LAK on r2SCAN geometries run on a-InGaZnO4 model prepared by cooling at 270 K/ps, Zn atom (bonded to 4 O; 3.58 Å from the defect) at an O vacancy (charge 0; the missing O was bonded to 1 In and 2 Zn; nearest metals Zn at 1.7 Å, Zn at 1.7 Å, In at 2.5 Å, Ga at 3.6 Å and Zn at 3.6 Å) (remark: such values missed their lab check; a learned potential made the glass) finished: ⁶⁷Zn C_Q = 24.5 MHz
HSE06 on r2SCAN geometries run on indium zinc oxide (amorphous, 1 In per 5 Zn), Zn atom (bonded to 4 O; to 5 O without the defect; 2.12 Å from the defect) at an O vacancy (charge 0; the missing O was bonded to 1 In and 3 Zn; nearest metals Zn at 1.7 Å, Zn at 1.8 Å, Zn at 2.1 Å, In at 2.2 Å and Zn at 2.9 Å) (remark: such values missed their lab check; a learned potential made the glass; it may ionize in a larger cell) finished: ⁶⁷Zn C_Q = 28.0 MHz
r²SCAN run on amorphous In-Ga-Zn oxide (In:Ga:Zn = 4:2:3), Zn atom (bonded to 4 O; to 5 O without the defect; 2.35 Å from the defect) at an O vacancy holding one H (charge +1; as H on metal; the missing O was bonded to 1 In, 1 Ga and 1 Zn; nearest metals Ga at 1.9 Å, Zn at 2.3 Å, In at 2.6 Å, Zn at 3.0 Å and In at 3.5 Å) (remark: such values missed their lab check; a learned potential made the glass) finished: ⁶⁷Zn C_Q = 49.1 MHz, quadrupolar asymmetry = 0.09
LAK on r2SCAN geometries run on indium zinc oxide (amorphous, 1 In per 1 Zn), Zn atom (bonded to 4 O; 2.32 Å from the defect) at interstitial H (charge +1; as a hydroxyl; nearest metals Zn at 2.3 Å, Zn at 2.5 Å, In at 2.7 Å, Zn at 2.7 Å and In at 2.9 Å) (remark: such values missed their lab check; a learned potential made the glass; includes a lasting rearrangement of the glass) finished: ⁶⁷Zn C_Q = 24.9 MHz
HSE06 on r2SCAN geometries run on amorphous In-Ga-Zn-O (In:Ga:Zn = 4:1:1), Zn atom (neighbours O at 1.91, 2.02, 2.16 and 2.16 Å; H at 1.73 Å; nearest metal In at 2.98 Å; 1.73 Å from the defect) at an O vacancy holding one H (charge -1; as H on metal; the missing O was bonded to 2 In, 1 Ga and 1 Zn; nearest metals Zn at 1.8 Å, In at 1.8 Å, Zn at 2.5 Å, In at 2.7 Å and In at 3.5 Å) (remark: such values missed their lab check; a learned potential made the glass; it may ionize in a larger cell; metals trap two of the electrons, and in HSE06 such forms are almost never as stable as charge +1; the sign means little, as η is near 1) finished: ⁶⁷Zn C_Q = 19.6 MHz, quadrupolar asymmetry = 0.91
HSE06 on r2SCAN geometries run on amorphous In-Ga-Zn oxide (In:Ga:Zn = 2:1:3), Zn atom (bonded to 4 O at 1.96 to 2.05 Å) (the higher in coupling of 2 such), defect-free, quenched sample 2 (remark: such values missed their lab check; a learned potential made the glass) finished: ⁶⁷Zn C_Q = 13.3 MHz
LAK on r2SCAN geometries run on amorphous In-Ga-Zn oxide (In:Ga:Zn = 1:3:6), Zn atom (bonded to 3 O at 1.84 to 1.92 Å), defect-free, quenched sample 3 (remark: such values missed their lab check; a learned potential made the glass) finished: ⁶⁷Zn C_Q = 58.5 MHz
LAK on r2SCAN geometries run on amorphous In-Ga-Zn-O (In:Ga:Zn = 2:1:1), Zn atom (neighbours O at 1.90, 1.91 and 2.02 Å; H at 1.70 Å; nearest metal In at 2.97 Å; 1.7 Å from the defect) at an O vacancy holding one H (charge +1; as H on metal; the missing O was bonded to 3 In and 1 Zn; nearest metals Zn at 1.9 Å, In at 2.2 Å, In at 2.4 Å, In at 2.6 Å and In at 3.5 Å) (remark: such values missed their lab check; a learned potential made the glass) finished: ⁶⁷Zn C_Q = 19.5 MHz, quadrupolar asymmetry = 0.24
r2SCAN with semicore states run on amorphous Ga-Zn oxide (Ga:Zn = 1:5), Zn atom (bonded to 4 O at 1.96 to 2.00 Å), defect-free, quenched sample 2 (remark: such values missed their lab check; a learned potential made the glass) finished: ⁶⁷Zn C_Q = -15.4 MHz
HSE06 on r2SCAN geometries run on amorphous In-Ga-Zn oxide (In:Ga:Zn = 1:1:2), Zn atom (neighbours O at 1.90, 1.96 and 2.00 Å; H at 1.64 Å; nearest metal Zn at 2.70 Å; 1.64 Å from the defect) at an O vacancy holding one H (charge -1; as H on metal; the missing O was bonded to 1 In, 1 Ga and 2 Zn; nearest metals In at 1.7 Å, In at 2.1 Å, Zn at 2.2 Å, Ga at 2.7 Å and Zn at 3.2 Å) (remark: such values missed their lab check; a learned potential made the glass; metals trap two of the electrons, and in HSE06 such forms are almost never as stable as charge +1; includes a lasting rearrangement of the glass) finished: ⁶⁷Zn C_Q = -17.8 MHz, quadrupolar asymmetry = 0.85
LAK on r2SCAN geometries run on amorphous In-Ga-Zn-O (In:Ga:Zn = 2:1:2), Zn atom (bonded to 4 O; 3.32 Å from the defect) at an O vacancy holding one H (charge +1; as H on metal; the missing O was bonded to 2 In and 2 Zn; nearest metals Zn at 1.8 Å, Zn at 1.9 Å, In at 2.2 Å, In at 2.6 Å and Ga at 3.4 Å) (remark: such values missed their lab check; a learned potential made the glass) finished: ⁶⁷Zn C_Q = 11.0 MHz
r²SCAN run on amorphous In-Zn oxide (In:Zn = 1:2), Zn atom (neighbours O at 1.91, 1.91 and 1.95 Å; H at 1.83 Å; nearest metal In at 3.00 Å; 1.83 Å from the defect) at an O vacancy holding one H (charge +1; as H on metal; the missing O was bonded to 2 In and 2 Zn; nearest metals Zn at 1.9 Å, In at 2.1 Å, In at 2.3 Å, Zn at 2.9 Å and Zn at 3.5 Å) (remark: such values missed their lab check; a learned potential made the glass) finished: ⁶⁷Zn C_Q = 27.6 MHz, quadrupolar asymmetry = 0.53
LAK on r2SCAN geometries run on amorphous In-Ga-Zn-O (In:Ga:Zn = 5:1:3), Zn atom (bonded to 5 O; to 4 O without the defect; 2.82 Å from the defect) at interstitial H (charge +1; as a hydroxyl; nearest metals Zn at 2.6 Å, In at 2.8 Å, Zn at 2.8 Å, In at 2.9 Å and Ga at 3.0 Å) (remark: such values missed their lab check; a learned potential made the glass; includes a lasting rearrangement of the glass; the sign means little, as η is near 1) finished: ⁶⁷Zn C_Q = -22.8 MHz
LAK on r2SCAN geometries run on amorphous In-Ga-Zn oxide (In:Ga:Zn = 3:1:2), Zn atom (bonded to 4 O at 1.93 to 1.98 Å), defect-free, quenched sample 6 (remark: such values missed their lab check; a learned potential made the glass; the sign means little, as η is near 1) finished: ⁶⁷Zn C_Q = -20.5 MHz
HSE06 on r2SCAN geometries run on amorphous In-Ga-Zn-O (In:Ga:Zn = 1:1:4), Zn atom (bonded to 4 O; to 5 O without the defect; 3.47 Å from the defect) at an O vacancy (charge 0; the missing O was bonded to 4 Zn; nearest metals Zn at 1.5 Å, Zn at 1.8 Å, Zn at 1.9 Å, Zn at 2.8 Å and Zn at 3.3 Å) (remark: such values missed their lab check; a learned potential made the glass) finished: ⁶⁷Zn C_Q = 40.4 MHz
LAK on r2SCAN geometries run on indium zinc oxide (amorphous, 1 In per 3 Zn), Zn atom (bonded to 4 O; 2.78 Å from the defect) at an O vacancy holding two H (charge +2; as one H on metal and a hydroxyl; the missing O was bonded to 3 In and 1 Zn; nearest metals Zn at 2.1 Å, In at 2.1 Å, In at 2.2 Å, In at 2.7 Å and Zn at 2.8 Å) (remark: such values missed their lab check; a learned potential made the glass) finished: ⁶⁷Zn C_Q = 25.4 MHz
r²SCAN run on amorphous In-Ga-Zn-O (In:Ga:Zn = 1:3:2), Zn atom (bonded to 4 O; 2.67 Å from the defect) at an O vacancy holding one H (charge -1; as H on metal; the missing O was bonded to 1 In, 1 Ga and 1 Zn; nearest metals Zn at 1.5 Å, Ga at 1.6 Å, In at 2.4 Å, Ga at 3.1 Å and Zn at 3.3 Å) (remark: such values missed their lab check; a learned potential made the glass; the structure isn't a minimum in HSE06; metals trap two of the electrons, and in HSE06 such forms are almost never as stable as charge +1) finished: ⁶⁷Zn C_Q = -12.0 MHz, quadrupolar asymmetry = 0.60